DFT results

| formula | system | functional | remark | longitudinal wave velocity along the c axis at constant electric displacement [km/s] |
|---|---|---|---|---|
| wz-AlN with a cation-site Y concentration of 33.3% | fully relaxed Al32Y16N48 supercell, one special quasi-random structure | HSE06 | - | 8.00 |
| B4 GaN with 2.08% As occupancy of the anion site | unstrained Ga48N47As supercell | PBEsol | not checked against measurements | 7.85 |
| wurtzite Al0.75Sc0.25N:Be (12.5% of cation sites) with compensating N vacancies (4.17% of N sites) | fully relaxed Al30Sc12Be6N46 supercell, one special quasi-random structure | r2SCAN+rVV10 | - | 8.21 |
| wurtzite Al0.75Sc0.25N with Zn on 2.08% of the cation sites and O on 2.08% of the anion sites | stress-free, one quasi-random Al35Sc12ZnN47O cell | r2SCAN | - | 9.30 |
| wurtzite AlN co-doped with Ca (16.7% of cation sites) and Ti (16.7% of cation sites) | (0001) film, biaxial strain ε = +1%, one quasi-random cation arrangement in an Al32Ca8Ti8N48 cell | PBEsol | not checked against measurements | 8.37 |
| wurtzite AlN co-doped with Li (12.5% of cation sites) and Si (25% of cation sites) | fully relaxed Al30Si12Li6N48 supercell, one special quasi-random structure | r2SCAN+rVV10 | - | 10.92 |
| wurtzite GaN co-doped with Mg (8.33% of cation sites) and Sn (8.33% of cation sites) | fully relaxed Ga40Mg4Sn4N48 supercell, one special quasi-random structure | r2SCAN | not checked against measurements | 7.76 |
| Zn/O co-substituted wurtzite Al0.67Sc0.33N (2.08% of cation sites Zn, 2.08% of anion sites O) | fully relaxed Al31Sc16ZnN47O supercell, one special quasi-random structure | LDA | - | 8.40 |